Computed values

Calculations on the Mössbauer hyperfine parameters of 197Au in AuPd4La (space group Cmmm) with r2SCAN yield a Mössbauer quadrupole splitting of gold of -3.20 mm/s, an electric field gradient (EFG) Vzz at gold nuclei of -27.3 ×10²¹ V/m² and an asymmetry parameter of the electric field gradient at Au of 0.81.
Calculations on the Mössbauer hyperfine parameters of 193Ir in IrRhBaGe2 (space group I-4m2) with r2SCAN yield a Mössbauer quadrupole splitting of iridium of 1.56 mm/s, an electric field gradient (EFG) Vzz at iridium nuclei of 10.1 ×10²¹ V/m² and an asymmetry parameter of the electric field gradient at Ir of 0.00.
With r2SCAN, we obtain for the Mössbauer hyperfine parameters of 197Au in SnAl2Au2 (space group I4/mmm) a Mössbauer quadrupole splitting of gold of -1.82 mm/s, an electric field gradient (EFG) Vzz at gold nuclei of -17.1 ×10²¹ V/m² and an asymmetry parameter of the electric field gradient at Au of 0.00.
With r2SCAN, we obtain for the Mössbauer hyperfine parameters of 197Au in Sn6Au2PtPd (space group P2_1/c) a Mössbauer quadrupole splitting of gold of 1.59 mm/s, an electric field gradient (EFG) Vzz at gold nuclei of 14.6 ×10²¹ V/m² and an asymmetry parameter of the electric field gradient at Au of 0.40.